Simulation summary

According to r2SCAN+rVV10 with HSE06 band edges, single-layer MoS2 contacted by NbSe2 (remark: this method failed a lab check: a barrier's change between two contacts, against spectra) has a Schottky barrier height for electrons of 1.40 eV and a Schottky barrier height for holes of 0.678 eV.

According to r2SCAN+rVV10 with HSE06 band edges, single-layer MoSe2 contacted by Pb(100) (remark: this method failed a lab check: a barrier's change between two contacts, against spectra) has a Schottky barrier height for electrons of 0.512 eV and a Schottky barrier height for holes of 1.29 eV.

In the lab, Au on SiO2 (amorphous) shows a Schottky barrier for electrons of 4.2 eV (film). At the r2SCAN+rVV10 with HSE06 band edges level, an Au(111) coating on quartz-structured SiO2(0001) shows a Schottky barrier height for electrons of 3.08 eV.

At the r2SCAN+rVV10 with HSE06 band edges level, a film of bcc Nb(110) on columbite MgNb2O6(100) (remark: this method failed a lab check: a barrier's change between two metals on one substrate) shows a Schottky barrier height for electrons of 0.761 eV and a Schottky barrier height for holes of 4.42 eV.

At the r2SCAN+rVV10 with HSE06 band edges level, Ag(001) on SrO(001) (rock salt structure) shows a Schottky barrier height for electrons of 2.35 eV.

According to r2SCAN+rVV10 with HSE06 band edges, I4/mmm ZrH2(101) on P21/c As2Se3(010), fit 2 (remark: this method failed a lab check: a barrier's change between two metals on one substrate) has a Schottky barrier height for electrons of 0.844 eV and a Schottky barrier height for holes of 1.12 eV.

According to r2SCAN+rVV10 with HSE06 band edges, a film of orthorhombic TiGe2(010) on rhombohedral RhF3(0001) (remark: this method failed a lab check: a barrier's change between two metals on one substrate) has a Schottky barrier height for electrons of 0.977 eV and a Schottky barrier height for holes of 2.23 eV.

At the r2SCAN+rVV10 with HSE06 band edges level, single-layer MoSe2 contacted by Cu(110) (remark: this method failed a lab check: a barrier's change between two contacts, against spectra) shows a Schottky barrier height for electrons of 0.593 eV and a Schottky barrier height for holes of 1.21 eV.

According to r2SCAN+rVV10 with HSE06 band edges, a film of cubic PtSn2(111) on trigonal SrMg2N2(0001) (remark: this method failed a lab check: a barrier's change between two metals on one substrate) has a Schottky barrier height for electrons of 1.61 eV and a Schottky barrier height for holes of 1.33 eV.

According to r2SCAN+rVV10 with HSE06 band edges, single-layer MoTe2 contacted by TiS2 (remark: this method failed a lab check: a barrier's change between two contacts, against spectra) has a Schottky barrier height for electrons of 1.38 eV and a Schottky barrier height for holes of 0.000582 eV.

At the r2SCAN+rVV10 with HSE06 band edges level, a film of hexagonal Sr(0001) on cubic LuNiSb(110) (remark: this method failed a lab check: a barrier's change between two metals on one substrate) shows a Schottky barrier height for electrons of 0.321 eV and a Schottky barrier height for holes of 0.0229 eV.

At the r2SCAN+rVV10 with HSE06 band edges level, a film of hexagonal Re(0001) on cubic Li2Se(111) (remark: this method failed a lab check: a barrier's change between two metals on one substrate) shows a Schottky barrier height for electrons of 1.07 eV and a Schottky barrier height for holes of 2.60 eV.

According to r2SCAN+rVV10 with HSE06 band edges, P63/mcm Ti5Si3(0001) on P63mc InN(0001)A (remark: this method failed a lab check: a barrier's change between two metals on one substrate) has a Schottky barrier height for electrons of -0.931 eV and a Schottky barrier height for holes of 1.62 eV.

At the r2SCAN+rVV10 with HSE06 band edges level, a film of hexagonal C(0001) on orthorhombic RuGa2(010) (remark: this method failed a lab check: a barrier's change between two metals on one substrate) shows a Schottky barrier height for electrons of 0.955 eV and a Schottky barrier height for holes of -0.366 eV.

According to r2SCAN+rVV10 with HSE06 band edges, a film of hexagonal Ho(10-11) on hexagonal Si3N4(10-10) (remark: this method failed a lab check: a barrier's change between two metals on one substrate; 4f levels left out) has a Schottky barrier height for electrons of 3.12 eV and a Schottky barrier height for holes of 2.67 eV.

According to r2SCAN+rVV10 with HSE06 band edges, Pm-3m YAg(100) on Pnnm FeP2(010), fit 4 (remark: this method failed a lab check: a barrier's change between two metals on one substrate) has a Schottky barrier height for electrons of 0.361 eV and a Schottky barrier height for holes of 1.25 eV.